Simulation summary

Within HSE06 at r2SCAN's lattice, B on Si's site next to interstitial Cu in α-quartz SiO2 (P3221) (charge 0, C1 symmetry, local vibrational mode: the 3rd highest of 4, mostly of atoms other than the defect's B, in a phonon gap) (remark: its lab check passed, but had no case like this) is found to have a wave number within the harmonic approximation of 961 cm-1.
Within rev-vdW-DF2, the band of the O-C stretch of C bonded to Mo and O (the higher in wavenumber of 2 such; one mode per cell) at the reacting site after the step Mo(CO)6 → Mo(CO)5* + CO on (-111) facet of monoclinic HfO2 hydroxylated to 2.3 terminal and 2.3 bridging OH sites per nm² (1.3 nm² cell) (remark: such values missed their lab check in r2SCAN+rVV10; the product may have lower forms) is found to have a wave number (harmonic) of 1880 cm-1.
Within r2SCAN, a nitrogen interstitial paired with a nitrogen interstitial (N_i–N_i) in wurtzite GaN (charge +2, Cs symmetry, local vibrational mode: the 8th highest of 8 found about its light atoms, in a phonon gap) (remark: its lab check passed, but had no case like this; the defect has a further local mode, which wasn't calculated) is found to have a wave number within the harmonic approximation of 351 cm-1.
Within RPBE at r2SCAN's lattice, a bismuth substitutional paired with a nitrogen interstitial defect (Bi_Si–N_i) in diamond cubic Si (#227) (charge +2, Cs symmetry, local vibrational mode: the 3rd highest of 3, mostly of atoms other than the defect's N) is found to have a harmonic vibrational frequency (64-site supercell, single k-point) of 534 cm-1.